Computed values

hybrid DFT (HSE06) predicts that a neutral tungsten-on-molybdenum antisite defect (WMo) (next to 8 Mo) in Mo₅W₂ (I4/mmm) (35-atom host supercell) has an electronic density of states near the Fermi level (within about 0.4 eV) of 0.426 states/eV per atom.

vdW-DF-cx predicts that Co₂CaSiP (I4mm) has an electronic density of states near the Fermi level (within about 0.4 eV) of 0.633 states/eV per atom.